Simulation summary

a-Al2O3 (7.2 OH/nm²), C atom (in a molecule with no bond to the surface; bonded to H, 2 C and Ru; C-C 1.44 to 1.52 Å, C-Ru 2.15 Å; one of 4 alike) of intact adsorbed (benzene)(1,3-cyclohexadiene)ruthenium, adsorbate coverage of 0.90 per nm²; r2SCAN+rVV10 (remark: one small patch, and a learned potential made the glass; the surface is metastable, as it has a lower form); internuclear distance of the carbon-hydrogen bond 1.09 Å; height above the topmost non-hydrogen atom of the adsorbate-free surface 0.3 Å